According to rev-vdW-DF2, adsorbed SiH3Cl on Si-terminated CoSi2(111) carrying 5.4 pre-adsorbed Co per nm² (lateral cell area: 1.12 nm²) (remark: an adsorbed state may be short-lived; it may split as it lands) has a net Bader charge of the adsorbate of -0.12 e, an adsorption-induced work function change of 0.19 eV and a highest-frequency harmonic mode of the adsorbate of 2127 cm^-1.
According to rev-vdW-DF2, atomic C adsorbed on Rh(100) has a net Bader charge of the adsorbate of -0.55 e, a work function change upon adsorption at one adsorbate per 1.16 nm² of 0.05 eV and a highest-frequency harmonic mode of the adsorbate of 532 cm^-1.
According to r2SCAN+rVV10, octafluorocyclobutane adsorbed on θ-TaN(0001), with a full layer of NH in the places of the next N (molecular adsorption, coverage 1.12 nm⁻²) (remark: an idealized termination) has a net Bader charge of the adsorbate of -0.04 e and a work function change upon adsorption of -0.04 eV.
According to rev-vdW-DF2, Al(C2H5)3 adsorbed on Al/Ir-terminated IrAl(110) precovered with 9.8 F per nm² (1.02 nm² cell) (remark: the surface itself rearranges; an adsorbed state may be short-lived; it may split as it lands; the layer has a lower arrangement that the search missed; the search may have missed a lower arrangement of the layer; may include a further rebuilding of the surface) has a net Bader charge of the adsorbate of 1.14 e, an adsorption-induced work function change of -1.17 eV and a highest-frequency harmonic mode of the adsorbate of 3057 cm^-1.